According to r2SCAN+rVV10, the reaction BCl3(g) → BCl2* + Cl* (dissociative adsorption) at two neighbouring rebonded atoms at a step's foot (bare Si and bare Si) on otherwise H-covered Si(001)-2×1 with rebonded SB steps (4.73 nm² cell) has a length of the new B-Si bond in the product of 2.00 Å and a length of the new Cl-Si bond in the product of 2.09 Å.
At the r2SCAN+rVV10 level, the reaction B(CH3)3(g) → B(CH3)2* + CH3* (dissociative adsorption) at two neighbouring atoms of a step's edge (bare Si and bare Si) on otherwise H-covered 4H-SiC(000-1) with bilayer steps (2.62 nm² cell) shows a length of the new B-Si bond in the product of 2.05 Å and a length of the new C-Si bond in the product of 1.89 Å.